Simulation summary

LaAgO₃ in R-3c was studied in r2SCAN, where its principal EFG component Vzz at the O site equals 13.5 ×10²¹ V/m², its quadrupole asymmetry parameter for oxygen equals 0.04, its absolute value of the nuclear quadrupole coupling constant of oxygen equals 8.37 MHz and its highest NQR transition frequency for O equals 2.51 MHz.
Within r2SCAN, Y₃RhCu₂ in P-3m1 is found to have a hyperbolic bandwidth of 0.00 eV and a mean imaginary dielectric constant ε₂ due to interband transitions at wavelengths of 800 to 2500 nm of 25.
Within HSE06, YS₂ (yttrium disulfide) in P2₁/c is found to have a calculated band gap Eg of 1.12 eV.
ScTaFe4 in F-43m was studied in r2SCAN, where its interband imaginary permittivity ε″ at 3 eV equals 16 and its interband imaginary permittivity ε″ at 5 eV equals 9.1.
Within r²SCAN+rVV10, CeAg₃Cl₈ in R-3m is found to have a worst-axis resistivity scaling figure of merit ρ0 × λ of 219 ×10⁻¹⁶ Ω m² and a spin polarisation of the current of -100 %.
(C4H4N2)(C2I2F4) in P-1 was studied in r²SCAN+rVV10, where its energy above the convex hull equals 342 meV atom⁻¹, its atomisation energy per atom equals 4.40 eV/atom, its ρ equals 2.84 g/cc and its formation enthalpy with spin-orbit coupling equals -0.423 eV/atom.
Ba₂AgO in P2₁/c was studied in r²SCAN+rVV10, where its mean atomic volume equals 29.8 A^3/atom.
Within r²SCAN+rVV10, CdSnBi₂ in I-42d is found to have a principal EFG component Vzz at the Cd site of 0.90 ×10²¹ V/m², a quadrupole asymmetry parameter for cadmium of 0.00, a principal EFG component Vzz at the Sn site of 0.84 ×10²¹ V/m², a quadrupole asymmetry parameter for tin of 0.00, a principal EFG component Vzz at the Bi site of -51.0 ×10²¹ V/m² and a quadrupole asymmetry parameter for bismuth of 0.62.
Ba₂TiMoO₆ in I4/mmm was studied in r²SCAN+U, where its energy separation to the next valence band of the same spin equals 0.00 eV.
LaTiNbO6 in P-31c was studied in r2SCAN, where its energy above the convex hull equals 23 meV atom⁻¹, its atomisation energy per atom equals 6.94 eV/atom and its ρ equals 5.13 g/cc.
CsRbSiSe3 in C2/m was studied in r²SCAN + spin-orbit coupling, where its magnitude of the valence-band spin splitting equals 0.00 meV, its valence-band spin-splitting constant equals 0.00 eV Å, its conduction-electron spin splitting equals 0.00 meV and its conduction-band spin-splitting constant α equals 0.00 eV Å.
Sr₃PtI₃ in P2₁/m was studied in r²SCAN+rVV10, where its net spin moment with SOC equals 0.58 μB per formula unit.
Within r2SCAN, CaBiO₃ in R3 is found to have a 6s-projected electron count per Bi site in the occupied bands of 1.4, an occupied Bi 6s band centre relative to the VBM of -8.74 eV, a 6p-projected electron count per Bi site in the occupied bands of 1.2, an occupied Bi 6p band centre relative to the VBM of -3.73 eV, a 2p-projected electron count per O site in the occupied bands of 5.1 and an occupied O 2p band centre relative to the VBM of -2.14 eV.
CoAlW₂O₈ in P-1 was studied in r²SCAN+U, where its net magnetic moment μ equals 0.00 μ_B/atom.
Within r2SCAN, ZrPdAu in I4mm is found to have a bare intraband plasma frequency ħω_p of 4.38 eV, an unscreened plasma energy (minimum over polarisation directions) of 4.02 eV, a lowest plasmon energy ħω_pl of 11.53 eV, an interband absorption onset energy of 0.68 eV, an absorptance averaged over the solar spectrum in the opaque limit of 54 % and a visible transmittance T_vis at a film thickness of 10 nm of 23 %.
TaAl3 in Pmmn was studied in r2SCAN, where its worst-axis resistivity scaling figure of merit ρ0 × λ equals 483 ×10⁻¹⁶ Ω m².
Within r²SCAN+rVV10, Ag2GeSbTe4 in P2/m is found to have an interband imaginary permittivity ε″ at 0.5 eV of 4.8, an interband imaginary permittivity ε″ at 0.75 eV of 6.9, an interband imaginary permittivity ε″ at 1 eV of 15, an interband imaginary permittivity ε″ at 1.25 eV of 22, an interband imaginary permittivity ε″ at 1.5 eV of 29 and an interband imaginary permittivity ε″ at 2 eV of 37.
NaMg₂IO₆ in Pnnm was studied in r2SCAN, where its 5p-projected electron count per I site in the occupied bands equals 1.4, its occupied I 5p band centre relative to the VBM equals -6.11 eV, its 2p-projected electron count per O site in the occupied bands equals 5.2 and its occupied O 2p band centre relative to the VBM equals -2.38 eV.
ZrS₂ (zirconium disulfide) in P6₃mc was studied in r²SCAN+rVV10, where its B/G ratio equals 1.66, its longitudinal wave velocity equals 4.22 km/s, its shear wave velocity equals 2.44 km/s, its Debye-averaged speed of sound equals 2.71 km/s, its Debye temperature θD equals 283 K and its κ_min equals 0.62 W/m·K.
Within r2SCAN, Mg₃Pd in P6₃/mmc is found to have a 4d-projected electron count per Pd site in the occupied bands of 9.7 and a mean energy of the filled palladium 4d states measured from the Fermi level of -3.28 eV.
ZnGaAl₂ in P4/mmm was studied in r2SCAN, where its closest Ga–Al contact distance equals 2.81 Å and its closest Zn–Al contact distance equals 2.81 Å.
Within r²SCAN shifted to the HSE06 gap, LiSr₂Co₂N₃ in C2/c is found to have a RI (long-wavelength limit) of 2.80, a high-frequency dielectric constant ε∞ of 7.82, a real part of the complex refractive index at 589 nm of 3.69, an optical anisotropy Δn in the long-wavelength limit of 0.779, a birefringence (λ = 589 nm) of 1.417 and a lowest photon energy with direct absorption coefficient α_dir ≥ 1 μm⁻¹ of 2.03 eV.
C16H20N2O6 in P-1 was studied in HSE06, where its calculated min. direct gap equals 4.42 eV and its calculated band-gap energy (incl. SOC) equals 4.40 eV.
Nb₂NiSi₂ in C2/m was studied in r2SCAN, where its second-order elastic constant C46 equals 4.7 GPa.